triclinic TaMo$_{4}$Se$_{10}$ in P1, #1 by r²SCAN+D3(BJ) → calculated E$_{g}$ 0.0 eV
UCr2 in Fd-3m by GGA-PBEsol → calculated E$_{g}$ 0.0 eV